Q: What does r²SCAN+rVV10 give for RbSnS4 (P2_1/c)?
A: The ∂E_g/∂p is -8.9 meV/GPa, the calculated volumetric deformation potential of the energy gap is 0.18 eV, the calculated dE_g^dir/d ln V is 0.14 eV and the bulk modulus (K) is 20.1 GPa.

Q: What does r2SCAN give for BaZrSi3O9 (P-6c2)?
A: The ∂E_g/∂p is 48.0 meV/GPa, the calculated volumetric deformation potential of the energy gap is -5.26 eV, the calculated dE_g^dir/d ln V is -5.71 eV and the bulk modulus (K) is 109 GPa.